Computed values

## Zr2WRu3Si3 [Amm2], -3% biaxial strain in the (001) plane
PBEsol results
DOS within ~0.2 eV of E<sub>F</sub>: 0.526 states/eV per atom
strain energy E<sub>s</sub>: 34.62 meV/atom
average in-plane stress (σ<sub>xx</sub> + σ<sub>yy</sub>)/2 (tensile > 0): -12.96 GPa

## YAlC [Cmcm]
rMS-RPBEl results
DOS within ~0.2 eV of E<sub>F</sub>: 0.130 states/eV per atom

## tetragonal HfTiAg<sub>3</sub> [P4mm]
LDA results
DOS within ~0.2 eV of E<sub>F</sub>: 0.549 states/eV per atom
spin polarization P close to the Fermi level: 3.19 %
largest local magnetic moment (spin contribution): 0.474 μ_B

## monoclinic Ti<sub>4</sub>CoAl<sub>3</sub> [Cm]
HSE06 results
DOS within ~0.2 eV of E<sub>F</sub>: 0.519 states/eV per atom

## tetragonal CrRh<sub>4</sub> [I4/m], biaxially strained by -2% in the (001) plane
r2SCAN results
DOS within ~0.2 eV of E<sub>F</sub>: 0.919 states/eV per atom
spin polarization P close to the Fermi level: 27.63 %
largest local magnetic moment (spin contribution): 2.830 μ_B
strain energy E<sub>s</sub>: 14.09 meV/atom
average in-plane stress (σ<sub>xx</sub> + σ<sub>yy</sub>)/2 (tensile > 0): -8.298 GPa

## Nb3B2 [P4/mbm]
AM05 results
DOS within ~0.2 eV of E<sub>F</sub>: 0.268 states/eV per atom

## bcc Sn [Im-3m], at 4.5 GPa
HSE06 results
DOS within ~0.2 eV of E<sub>F</sub>: 0.478 states/eV per atom
mean Fermi velocity ⟨v<sub>F</sub>⟩: 17.82 10⁵ m/s

## Al2GaP2As [I4mm], +1% biaxial strain in the (110) plane
MS-PBEl results
DOS within ~0.2 eV of E<sub>F</sub>: 0.399 states/eV per atom
strain energy E<sub>s</sub>: 2.082 meV/atom
average in-plane stress (σ<sub>xx</sub> + σ<sub>yy</sub>)/2 (tensile > 0): 1.884 GPa

## tetragonal Sr<sub>2</sub>AgAuBi<sub>2</sub> [P-4m2], uniaxial strain ε = -1% along [100]
r2SCAN results
DOS within ~0.2 eV of E<sub>F</sub>: 0.055 states/eV per atom
strain energy E<sub>s</sub>: 0.453 meV/atom
applied uniaxial stress (σ > 0 for tension): -0.481 GPa

## cubic ScIrCoGe [F-43m], under 5 GPa
SCAN+rVV10 results
DOS within ~0.2 eV of E<sub>F</sub>: 0.281 states/eV per atom
mean Fermi velocity ⟨v<sub>F</sub>⟩: 5.351 10⁵ m/s
spin polarization P close to the Fermi level: 79.14 %
largest local magnetic moment (spin contribution): 1.345 μ_B

## Ga4BAs4Sb [R3m], on the lattice of Ga4BP4Sb
PBEsol results
DOS within ~0.2 eV of E<sub>F</sub>: 0.101 states/eV per atom

## tetragonal LaOs<sub>2</sub>Cd<sub>2</sub>C [P4/mmm]
PBEsol results
DOS within ~0.2 eV of E<sub>F</sub>: 0.652 states/eV per atom

## orthorhombic Ta<sub>5</sub>Bi [Cmmm]
r2SCAN results
DOS within ~0.2 eV of E<sub>F</sub>: 0.649 states/eV per atom

## monoclinic TiTaSe<sub>4</sub> [C2/m], same cell size and shape as HfTaSe<sub>4</sub>
r2SCAN+rVV10 results
DOS within ~0.2 eV of E<sub>F</sub>: 0.510 states/eV per atom

## V5MoC4 [P4/m]
PBEsol results
DOS within ~0.2 eV of E<sub>F</sub>: 0.495 states/eV per atom
Voigt–Reuss–Hill shear modulus: 177.4 GPa
VRH Young's modulus: 447.8 GPa
single-crystal elastic constant C11: 567.5 GPa
single-crystal elastic constant C12: 195.3 GPa
single-crystal elastic constant C13: 194.1 GPa

## tetragonal BaCaP [P4/nmm]
PBEsol results
DOS within ~0.2 eV of E<sub>F</sub>: 1.101 states/eV per atom

## cubic Ba<sub>2</sub>LaCoO<sub>6</sub> [Fm-3m], biaxially strained by +1% in the (001) plane
PBEsol results
DOS within ~0.2 eV of E<sub>F</sub>: 0.545 states/eV per atom
spin polarization P close to the Fermi level: -99.14 %
largest local magnetic moment (spin contribution): 1.372 μ_B
strain energy E<sub>s</sub>: 2.378 meV/atom
average in-plane stress (σ<sub>xx</sub> + σ<sub>yy</sub>)/2 (tensile > 0): 2.757 GPa

## tetragonal Ti<sub>5</sub>WV<sub>4</sub> [P4/mmm], under 4 GPa
r2SCAN+SOC results
DOS within ~0.2 eV of E<sub>F</sub>: 1.915 states/eV per atom

## tetragonal Lu<sub>2</sub>IrCo [P4/mmm], under 5 GPa
r2SCAN results
DOS within ~0.2 eV of E<sub>F</sub>: 0.345 states/eV per atom
mean Fermi velocity ⟨v<sub>F</sub>⟩: 6.318 10⁵ m/s
spin polarization P close to the Fermi level: 6.21 %
largest local magnetic moment (spin contribution): 1.257 μ_B

## cubic MnRu<sub>2</sub>Li [Fm-3m]
PBEsol results
remark: not the ground state
DOS within ~0.2 eV of E<sub>F</sub>: 1.160 states/eV per atom
mean Fermi velocity ⟨v<sub>F</sub>⟩: 2.514 10⁵ m/s
spin polarization P close to the Fermi level: 47.17 %
Voigt–Reuss–Hill shear modulus: 71.13 GPa
VRH Young's modulus: 191.8 GPa
single-crystal elastic constant C11: 280.3 GPa

## tetragonal Y<sub>2</sub>CuZn<sub>4</sub>Ga<sub>3</sub> [P-4m2], biaxially strained by -2% in the (100) plane
HSE06 results
remark: doubtful
DOS within ~0.2 eV of E<sub>F</sub>: 0.279 states/eV per atom

## rhombohedral ordered Sn<sub>0.5</sub>Si<sub>0.125</sub>Ge<sub>0.375</sub> [R3m], uniaxial strain ε = -1.5% along [0001]
r2SCAN results
DOS within ~0.2 eV of E<sub>F</sub>: 0.084 states/eV per atom
strain energy E<sub>s</sub>: 2.205 meV/atom
applied uniaxial stress (σ > 0 for tension): -1.555 GPa

## Pd2InPb3 [Fmm2]
optB88-vdW results
DOS within ~0.2 eV of E<sub>F</sub>: 0.400 states/eV per atom

## tetragonal Nb<sub>5</sub>W<sub>4</sub>Co [P4/mmm], biaxially strained by +1.5% in the (100) plane
PBEsol results
remark: not the ground state; doubtful
DOS within ~0.2 eV of E<sub>F</sub>: 0.784 states/eV per atom
strain energy E<sub>s</sub>: 8.881 meV/atom
average in-plane stress (σ<sub>xx</sub> + σ<sub>yy</sub>)/2 (tensile > 0): 5.695 GPa